Calculated properties

Formula, System, Functional, Remark, Mean length of the stretching bonds [Å]
(0001)-oriented β-Si3N4 with 6.0 NH2 and 6.0 NH surface species per nm², "band of the symmetric N-H stretch of NH2 bonded to Si (one mode per cell) at the reacting site after the step N-H* + Hf(NEtMe)4 → N-Hf(NEtMe)3* + HNEtMe, supercell cross-section 1.5 nm²", rev-vdW-DF2, the product may have lower forms, 1.023
α-cristobalite SiO2(101) slab bearing 4.9 single silanols (≡Si-OH) per square nanometer of surface, "band of the O-H stretch of weakly hydrogen-bonded OH bonded to Ga and Si (one mode per cell) at the reacting site after the step O-SiMe3* + GaMe3 → O-GaMe2* + SiMe4 (earlier: SiMe3(NMe2) binds at O-H and loses NMe2 as HNMe2), supercell cross-section 1.6 nm²", GGA-PBEsol, the product may have lower forms, 0.991
"Si(100)-(2×1), with one H on each dimer atom", "band of the C-H stretch of CH2 bonded to C and N (the 2nd highest in wavenumber of 4 such; 3 modes per cell) at the reacting site after the step Si-H* + Hf(NEt2)4 → Si-Hf(NEt2)3* + HNEt2, 1.2 nm² cell", GGA-PBEsol, the product may have lower forms, 1.114